Within RPBE//r2SCAN+rVV10, the reaction Sn(OCH3)4* → Sn vacancy + Sn(OCH3)4(g) at a top Sn atom (originally bonded to 6 F) on SnF4(001) (1.65 nm² cell) (remark: not checked against measurements; a state may be metastable) is found to have a ΔE_des of the etch product of 0.88 eV.
the gas-phase protolysis Ni(EtCp)2 + CH3OH → Ni(CH3O)(EtCp) + EtCpH (EtCpH: 1-ethylcyclopentadiene) was studied in r2SCAN-D4//ωB97X-D3(BJ) (remark: the same calculation in ωB97M-V missed its lab check on activation energies; the saddle lies below the separated products), where its enthalpy of activation at 298 K (triplet pathway, from separated reactants) equals 67.9 kJ/mol.